{"formula": "tetragonal silver iron iodide AgFeI4", "sg": "I-4, no. 82", "case": "point defect Se_I, Se doping level: 25%", "xc": "mBEEF", "remark": "not the ground state", "total spin magnetic moment of the cell [Bohr magnetons]": 6, "maximum spin magnetic moment on a single atom [Bohr magnetons]": 3.718}